Simulation summary

zirconium cobalt gold carbide Zr$_{36}$CoAu$_{17}$C$_{18}$ in Amm2
functional: r2SCAN meta-GGA
largest atomic moment: 1.80 μB
magnetisation: 0.00 T
size of the spin polarisation at Fermi level: 0.00 %
lead of parallel spins over the best other order: -242 meV per magnetic atom

Ca8PbCu7F32 in Cmmm
functional: DFT (PBEsol)
largest atomic moment: 0.70 μB
magnetisation: 0.00 T
lead of parallel spins over the best other order: -3 meV per magnetic atom

ScCo2Al in Fm-3m
functional: r2SCAN meta-GGA
remark: the magnetic order is undecided
largest atomic moment: 0.65 μB
magnetisation: 0.00 T
size of the spin polarisation at Fermi level: 0.00 %
lead of parallel spins over the best other order: -1 meV per magnetic atom

CdScTeS in I4/mmm
functional: r2SCAN meta-GGA
largest atomic moment: 0.44 μB
magnetisation: 0.00 T
size of the spin polarisation at Fermi level: 0.00 %
lead of parallel spins over the best other order: -7 meV per magnetic atom